Simulation summary

With optB88-vdW, we obtain for a sheet of HfZrS2Te2 (C2/m) (2 layers) a DOS within ~0.2 eV of E_F of 0.135 states/eV per atom.

With DFT-HSE06, we obtain for Pb substituting for Ga (next to 3 As and 1 P) in InGa3PAs3 (P1) (1 in 12) a calculated widest gap in the density of states around E_F of 0.471 eV and a calculated ε(lowest unoccupied) − ε(highest occupied) of 0.000 eV.

With DFT-PBEsol, we obtain for LaSSeTl (R3m, No. 160) (remark: without LO-TO splitting) a top zone-centre optical mode of 205 cm^-1.

With OFR2, we obtain for Ca2Ag (Pnma) (remark: doubtful: it includes the strain energy of another functional's geometry) a heat of formation of -0.18 eV per atom.